Compound  Case  Method  Remark  Transition-state destabilisation relative to the clean surface, both energies referenced to the gas (positive = less stable) [eV]
the reaction SiH2Cl2* → SiH2Cl* + Cl* on Si-terminated IrSi(011) (axes b < a < c) precovered with 5.1 F per nm²  1.57 nm² cell  rev-vdW-DF2  this method missed its lab check on clean surfaces' barriers; only an estimate, as no saddle converged; the clean surface's value is doubtful; it binds differently on the clean surface  0.53